tetragonal RbKPd2F6 (space group No. 123) by r²SCAN → heat of formation -2.13 eV/atom
MgCoSi (space group P4/nmm) by r²SCAN → heat of formation -0.32 eV/atom
ε-FeSi-type NiSi by r²SCAN → heat of formation -0.37 eV/atom; vs observed: NiSi (Pnma): formation enthalpy -86.1 kJ/mol (298 K)
monoclinic K4ThO4 (space group No. 12) by r²SCAN → heat of formation -2.24 eV/atom
cubic Cs2InGaCl6 (space group No. 225) by r2SCAN+rVV10 → heat of formation -1.75 eV/atom
Ga3O3N (space group R-3m) by r2SCANh → heat of formation -1.65 eV/atom
triclinic LiZnAsO3 (space group No. 2) by r²SCAN → heat of formation -1.70 eV/atom
Ca4Ag3Ge (space group Pmn21) by r²SCAN → heat of formation -0.41 eV/atom
tetragonal KAuS2 (space group No. 127) by GGA-PBEsol → heat of formation -0.60 eV/atom
tetragonal LuSF (space group No. 129) by r2SCANh → heat of formation -3.27 eV/atom
monoclinic KTlZnCl4 (space group No. 11) by r2SCAN+rVV10 → heat of formation -1.65 eV/atom
cubic CsYMgF6 (space group No. 216) by HSE06 → heat of formation -3.73 eV/atom
tetragonal UCoAs2 (space group No. 129) by r²SCAN → heat of formation -0.71 eV/atom
La5Re2O12 (space group Cmmm) by r²SCAN → heat of formation -3.06 eV/atom
tetragonal CaBi2HgO4 (space group No. 123) by r2SCAN+rVV10 → heat of formation -1.63 eV/atom
orthorhombic CsKV2Cl6 (space group No. 59) by r2SCAN+rVV10 → heat of formation -2.05 eV/atom
cubic Ba2NdBiO6 (space group No. 225) by GGA-PBE → heat of formation -2.31 eV/atom
orthorhombic Ni3B (space group No. 62) by GGA-PBE → heat of formation -0.26 eV/atom; vs observed: formation enthalpy -88.9 kJ/mol (orthorhombic, 298 K)
L21 Ni2TaAl by r²SCAN → heat of formation -0.47 eV/atom
tetragonal BaMn4Sn2 (space group No. 136) by r²SCAN → heat of formation -0.20 eV/atom
rhombohedral NaMnO3 (space group No. 148) by r2SCAN+U → heat of formation -1.59 eV/atom
orthorhombic ZnFeMoO4 (space group No. 74) by r2SCAN+U → heat of formation -1.79 eV/atom
cubic MnCoNiGe (space group No. 216) by GGA-PBEsol → heat of formation -0.18 eV/atom
monoclinic Na2FeScS4 (space group No. 10) by r²SCAN → heat of formation -1.41 eV/atom